First-principles data

An O atom (bonded to 2 In and 2 Zn at 1.98 to 2.24 Å) in InGaZnO4 in a low-density amorphous state at 5.24 g/cm³ (defect-free, quenched sample 7) was studied in r²SCAN with semicore states (remark: such values missed their lab check; a learned potential made the glass), where its ¹⁷O C_Q equals 1.88 MHz.